Calculated properties

ThAs₂ (thorium diarsenide) in Pnma; r2SCAN; R(450 nm): 52 %; R(550 nm): 53 %; R(633 nm): 49 %; R(650 nm): 49 %